formula, case, theory, remark, result
gas-phase reaction BH2(SiH3) → BH(SiH3) + H, -, ωB97M-V//PBE0-D3(BJ), not checked against measurements, reaction enthalpy for bond cleavage at 298 K 425.7 kJ/mol; Gibbs free energy of reaction at 298 K and 1 bar 392 kJ/mol; Gibbs free energy of reaction at 500 K and 1 bar 368 kJ/mol; Gibbs free energy of reaction at 700 K and 1 bar 342 kJ/mol
gas-phase reaction AlH2(OiPr) → AlH(OiPr) + H, -, r²SCAN-D4//PBE0-D3(BJ), not checked against measurements, reaction enthalpy for bond cleavage at 298 K 335.9 kJ/mol
gas-phase reaction LaCl3(NH2Me) → LaCl3 + MeNH2, -, ωB97M(2)//PBE0-D3(BJ), not checked against measurements, reaction enthalpy for bond cleavage at 298 K 131.3 kJ/mol
the gas-phase reaction NbI4 → NbI3 + I, -, PBE0-D3(BJ), not checked against measurements, reaction enthalpy for bond cleavage at 298 K 273.1 kJ/mol; entropy of reaction at 298 K and 1 bar 149 J/(mol K)
the gas-phase reaction Ru(C4H6)(CO)3 → Ru(CO)3 + butadiene, C4H6: butadiene, ωB97M-V//PBE0-D3(BJ), not checked against measurements, reaction enthalpy for bond cleavage at 298 K 273.9 kJ/mol; Gibbs free energy of reaction at 298 K and 1 bar 213 kJ/mol; Gibbs free energy of reaction at 500 K and 1 bar 171 kJ/mol; Gibbs free energy of reaction at 700 K and 1 bar 129 kJ/mol
the gas-phase reaction Cu(hfac)2(py) → Cu(hfac)2 + pyridine, "hfac: hexafluoroacetylacetonato, py: pyridine", ωB97M(2)//PBE0-D3(BJ), this method missed its lab check, reaction enthalpy for bond cleavage at 298 K 78.9 kJ/mol
gas-phase reaction InH3(NMe3) → InH3 + NMe3, -, PBE0-D3(BJ), this method missed its lab check, reaction enthalpy for bond cleavage at 298 K 86.9 kJ/mol; entropy of reaction at 298 K and 1 bar 142 J/(mol K)
the gas-phase reaction Pd(dmap)2 → Pd(dmap) + dmap, dmap: 1-dimethylamino-2-propoxo, ωB97M-V//PBE0-D3(BJ), "not checked against measurements; unsure, as CCSD(T) disagrees", reaction enthalpy for bond cleavage at 298 K 394.8 kJ/mol; Gibbs free energy of reaction at 298 K and 1 bar 320 kJ/mol; Gibbs free energy of reaction at 500 K and 1 bar 268 kJ/mol; Gibbs free energy of reaction at 700 K and 1 bar 217 kJ/mol
gas-phase reaction Ge(CF3)4 → Ge(CF3)3 + CF3, -, r²SCAN-D4//PBE0-D3(BJ), -, reaction enthalpy for bond cleavage at 298 K 278.7 kJ/mol
gas-phase reaction SnMe3(SiCl3) → SnMe3 + SiCl3, -, ωB97M-V//PBE0-D3(BJ), -, reaction enthalpy for bond cleavage at 298 K 293.9 kJ/mol; Gibbs free energy of reaction at 298 K and 1 bar 241 kJ/mol; Gibbs free energy of reaction at 500 K and 1 bar 202 kJ/mol; Gibbs free energy of reaction at 700 K and 1 bar 164 kJ/mol
gas-phase reaction FeCpMe(CO)2 → FeCp(CO)2 + Me, -, ωB97M(2)//PBE0-D3(BJ), far from the other functionals, reaction enthalpy for bond cleavage at 298 K 244.8 kJ/mol
gas-phase reaction SnF3(OH) → SnF2(OH) + F, -, r²SCAN-D4//PBE0-D3(BJ), -, reaction enthalpy for bond cleavage at 298 K 443.9 kJ/mol
gas-phase reaction BMe2(nBu) → BMe2 + nBu, -, r²SCAN-D4//PBE0-D3(BJ), not checked against measurements, reaction enthalpy for bond cleavage at 298 K 383.9 kJ/mol
the gas-phase reaction SnCl3(NHMe) → SnCl3 + NHMe, -, ωB97M(2)//PBE0-D3(BJ), not checked against measurements, reaction enthalpy for bond cleavage at 298 K 279.0 kJ/mol
gas-phase reaction AlCl2(acac) → AlCl2 + acac, acac: acetylacetonato, r²SCAN-D4//PBE0-D3(BJ), not checked against measurements, reaction enthalpy for bond cleavage at 298 K 572.5 kJ/mol
gas-phase reaction ZrF2(OH)2 → ZrF(OH)2 + F, -, ωB97M-V//PBE0-D3(BJ), not checked against measurements, reaction enthalpy for bond cleavage at 298 K 649.9 kJ/mol; Gibbs free energy of reaction at 298 K and 1 bar 610 kJ/mol; Gibbs free energy of reaction at 500 K and 1 bar 584 kJ/mol; Gibbs free energy of reaction at 700 K and 1 bar 558 kJ/mol